Q: What does PBEsol give for CdCuSi (No. 194)?
A: The density is 6.879 g/cc, the mean NN distance is 2.529 angstrom, the lattice parameter a is 4.049 angstrom, the unit cell dimension c is 6.938 angstrom and the mean Cd-site bond distance (CN = 12) is 2.911 angstrom.